C12H16CdN2S8 (C2/m), +1.6% biaxial strain in the (010) plane, other dimensions held / r²SCAN+rVV10 (remark: doubtful) / hole effective mass mh* harmonically averaged over directions: 2.993 mₑ
Al₂Ba₄Ge₂AsP (Pm) / HSE06 (remark: doubtful) / R(589 nm): 34.03 % / refractive index at 589 nm: 3.450 / 589 nm extinction coefficient: 1.057 / refractive index at 193 nm: 1.386
AlLiSe₂ (I-42d) / MACE-MPA-0 (machine-learned potential) / volume per atom: 24 Å3/atom
CuRhF₆ (Cm) / r2SCAN (remark: doubtful: it includes the strain energy of another functional's geometry) / energy difference ΔE with respect to the C2/m arrangement having 100% dissimilar-atom pairs: 28.41 meV atom⁻¹
BAl₂N₂As (P3m1) / HSE06 / calculated lowest direct bandgap: 1.370 eV / hole effective mass mh* harmonically averaged over directions: 0.317 mₑ
WTa₃B₃ (R3m), keeping the Ta₃WC₃ lattice / r2SCAN / mean distance to the closest neighbouring atom: 2.193 Å / average B-site bond length (6 nearest neighbors): 2.207 Å
CuNiLa₂Si₄ (Amm2), under biaxial strain of +1.2% in the (001) plane / MACE-MPA-0 (machine-learned potential) / strain energy: 2.428 meV atom⁻¹ / average in-plane stress (tensile positive): 1.734 GPa
WVO₄ (Pmc2₁), keeping the TiVO₄ lattice / PBEsol / DOS within ~0.4 eV of EF: 0.488 states/eV per atom / DOS spin polarization near EF: 47.90 % / maximum site-projected spin moment: 1.260 μB
Al₂NiB₂ (P4/mbm) / PBEsol+DMFT / largest paramagnetic-state d-shell local moment at long times: 0.042 μB / maximum instantaneous local moment of a d shell: 1.018 μB / ratio of the quasiparticle effective mass to the band mass: 1.074
RbAg2AuSe2 (C2/m) / HSE06 / lattice parameter a: 10.53 Å / cell length b: 5.951 Å / unit cell dimension c: 6.325 Å / density ρ: 5.500 g/cm^3 / mean distance to the closest neighbouring atom: 2.683 Å / lattice parameter β (conventional cell): 91.39 °
Co₂Ru₃ (I4/mmm), uniaxial strain ∥ [001]: +1.2% / r2SCAN (remark: doubtful: it relaxed to a cell whose proportions differ from the given one's by over 8%) / DOS within ~0.2 eV of EF: 1.019 states/eV per atom / DOS spin polarization near EF: -23.45 % / maximum site-projected spin moment: 2.047 μB / orbital magnetic moment μL of the most magnetic species: 0.079 μB / strain energy: 1.137 meV atom⁻¹ / uniaxial stress (+ tensile, − compressive): 1.930 GPa
BiTl (I4/m) / PET-OMAD-S (machine-learned potential) / volume per atom: 31 Å3/atom
GeSb₂S₄ (R3m) / rev-vdW-DF2 / lattice parameter a: 3.864 Å / unit cell dimension c: 37.72 Å / density ρ: 4.539 g/cm^3 / mean distance to the closest neighbouring atom: 2.661 Å / shortest S–X distance (X in the first shell): 2.527 Å / maximum distance from S to its first-shell neighbors: 2.915 Å
TaZr₅Si₄ (P4/m), +2.4% biaxial strain in (001), no Poisson relaxation / PET-OMAD-S (machine-learned potential) / strain energy: 19.68 meV atom⁻¹ / average in-plane stress (tensile positive): 7.046 GPa
In₂CoSc₃ (P4/mmm), at 10 gigapascals / WC / calculated band-gap energy: 0.0 eV
CoW₂B₂ (P4/mbm) / MS-B86bl / calculated band-gap energy: 0.0 eV